Crystal  Case  Method  Remark  Result
the gas-phase dissociative electron attachment e⁻ + Sn(OH)(Me-amd) → Sn(OH) + Me-amd⁻  Me-amd: N,N'-dimethylacetamidinato  CCSD(T)//ωB97X-D3(BJ)  not checked against measurements  thermodynamic threshold energy at 0 K 1.84 eV
(V_N + 2F) defect near the interface of SiO2 with the GaN(1-100) substrate  0.5 Å into the GaN from interface 1  DFT-HSE06  one site in one model; shallow levels aren't counted; its depth differs with its charge  charge state with minimum formation energy at the GaN VBM 1 e; favored charge state under n-type-limit conditions, E_F = E_C of GaN -1 e
w-AlN  complex formed by a N self-interstitial and a N self-interstitial, charge 0, C1 symmetry, local vibrational mode: the 2nd highest of 3, mainly a stretch of N-N  DFT-r2SCAN  -  ¹⁴N → ¹⁵N isotope shift of the harmonic frequency with both defect N atoms substituted -23.8 cm^-1; harmonic mode shift Δν on ¹⁵N labelling of one ¹⁴N site 1.39 Å away from the defect N -12.7 cm^-1
amorphous In-Ga-Zn oxide (In:Ga:Zn = 3:1:2)  Ga atom (neighbours O at 1.86, 1.91, 1.98 and 2.13 Å; H at 1.66 Å; nearest metal Zn at 3.15 Å; 1.66 Å from the defect) at an O vacancy holding two H (charge 0; as two H on metals; the missing O was bonded to 2 In, 1 Ga and 1 Zn; nearest metals In at 2.0 Å, In at 2.2 Å, Ga at 2.3 Å, Zn at 2.8 Å and Ga at 3.3 Å)  HSE06 ΔSCF on r2SCAN geometries  not checked against measurements; a learned potential made the glass; includes a lasting rearrangement of the glass  XPS chemical shift ΔE_b of the Ga 2p level relative to its mean in the defect-free film 0.06 eV